{"compound": "ZrO2:Ca (Pca2₁, 6.25% cation-site substitution, 3.12% of O sites vacant for charge balance)", "system": "stress-free cell, one SQS of composition Zr30Ca2O62, uniform +P to -P reversal, polar ↔ spacer layers", "method": "r²SCAN+rVV10", "remark": "the polar phase is strongly distorted; includes an atom's hop to another site", "volume per cation site at the transition state [Å3]": 34.14, "calculated electronic band gap (at the transition state) [eV]": 4.05}
{"compound": "cerium-doped ZrO2 in the polar Pca2_1 phase, Ce on 6.25% of cation sites", "system": "(001) thin film under +3% biaxial strain, one quasirandom Zr30Ce2O64 supercell", "method": "r²SCAN+rVV10", "V per cation [Å3]": 35.87, "d_polar, anion average, referenced to fluorite sites [angstrom]": 0.233, "average in-plane stress (positive = tensile, negative = compressive) [GPa]": 10.6}